{"compound": "Sr4Ru3O10", "space_group": "#64", "method": "r²SCAN", "remark": "the magnetic order is undecided", "max. atomic moment [μ_B]": 1.19, "magnetisation μ0M [T]": 0.32, "absolute DOS spin polarization at EF [%]": 100, "magnetic energy difference ΔE = E_other − EFM (lowest-energy other order) [meV per magnetic atom]": 1}
{"compound": "BaPbSe2", "space_group": "C2/c", "method": "r²SCAN", "density [g/cc]": 6.11, "energy of cohesion [eV atom⁻¹]": 4.00}
{"compound": "Ba2Sc2O5", "space_group": "#55", "method": "r²SCAN", "bulk elastic modulus [GPa]": 108}
{"compound": "Hf2Pd4Pt9", "space_group": "P63/mcm", "method": "r²SCAN", "V/N [Å³ per atom]": 15.6}
{"compound": "ErSnTe", "space_group": "#129", "method": "r²SCAN", "remark": "4f moments left out", "magnetic moment [Bohr magnetons per atom]": 0.00}
{"compound": "Ga2GeO5", "space_group": "P-1", "method": "r²SCAN", "V/N [Å³ per atom]": 10.6}
{"compound": "Na2La2Mn2AlO10", "space_group": "I4/mmm", "method": "r²SCAN", "V/N [Å³ per atom]": 11.2}
{"compound": "HgMnTe2", "space_group": "#115", "method": "r²SCAN+rVV10", "density [g/cc]": 6.51, "decomposition energy ΔEd (compound minus competing phases) [meV atom⁻¹]": 17, "energy of cohesion [eV atom⁻¹]": 2.65}
{"compound": "NaFeO3", "space_group": "Imma", "method": "r²SCAN+U", "max. atomic moment [μ_B]": 3.16, "magnetisation μ0M [T]": 1.00, "absolute DOS spin polarization at EF [%]": 51, "magnetic energy difference ΔE = E_other − EFM (lowest-energy other order) [meV per magnetic atom]": 94}
{"compound": "S4O11", "space_group": "#1", "method": "r²SCAN", "shear modulus [GPa]": 5, "Young's modulus [GPa]": 13}
{"compound": "BaSrAs2(10-10) surface", "space_group": "#189", "method": "r²SCAN", "surface formation energy [J m-2]": 0.78}
{"compound": "CsPaAsP", "space_group": "R-3m", "method": "r²SCAN", "shear modulus [GPa]": 24, "Young's modulus [GPa]": 60}
{"compound": "MgCdSeS", "space_group": "#156", "method": "r²SCAN+rVV10", "density [g/cc]": 4.05, "decomposition energy ΔEd (compound minus competing phases) [meV atom⁻¹]": 64, "energy of cohesion [eV atom⁻¹]": 3.38}
{"compound": "Sc2VO5", "space_group": "P1", "method": "r²SCAN+U", "theoretical energy gap [eV]": 0.89}
{"compound": "Pt2GaSb", "space_group": "#59", "method": "r²SCAN", "magnetic moment [Bohr magnetons per atom]": 0.00}
{"compound": "Ti11GeSi4", "space_group": "I422", "method": "r²SCAN", "enthalpy of formation [eV atom⁻¹]": -0.62}
{"compound": "Pt2TiO6", "space_group": "#136", "method": "r²SCAN+U", "density [g/cc]": 9.16, "decomposition energy ΔEd (compound minus competing phases) [meV atom⁻¹]": 7}
{"compound": "CaYGaGeO6", "space_group": "#6", "method": "r²SCAN", "enthalpy of formation [eV atom⁻¹]": -2.74}
{"compound": "AlTcN2", "space_group": "#115", "method": "r²SCAN", "V/N [Å³ per atom]": 11.0}
{"compound": "ScV3O9", "space_group": "C2/m", "method": "r²SCAN+U", "bulk elastic modulus [GPa]": 68}
{"compound": "CaNi4Sb2", "space_group": "#140", "method": "r²SCAN", "bulk elastic modulus [GPa]": 125}
{"compound": "RbY3(CN2)5", "space_group": "#15", "method": "r²SCAN", "density [g/cc]": 2.92, "decomposition energy ΔEd (compound minus competing phases) [meV atom⁻¹]": 19, "energy of cohesion [eV atom⁻¹]": 6.10}
{"compound": "GaSnF7", "space_group": "#74", "system": "silver interstitial (Ag(i))", "method": "r²SCAN", "remark": "may include the filling of a band", "Eb of one added Ag atom [eV]": -1.62}
{"compound": "Cs3ICl2", "space_group": "P4/mmm", "method": "r²SCAN+rVV10", "self-trapping energy of the hole polaron [eV]": 0.53, "STH level depth [eV]": 1.56, "activation energy for hole hopping [eV]": 0.07}